Calculated properties

According to r2SCAN+U+rVV10, Fe<sub>2</sub>HgRbCl<sub>8</sub> (C2/m, no. 12) has a field gradient Vzz (Rb) of -3.16 ×10²¹ V/m², a field gradient's asymmetry (Rb) of 0.05, a quadrupole coupling size (Rb) of 10.2 MHz, a highest NQR line (Rb) of 5.10 MHz, a field gradient Vzz (Fe) of 2.15 ×10²¹ V/m² and a field gradient's asymmetry (Fe) of 0.81.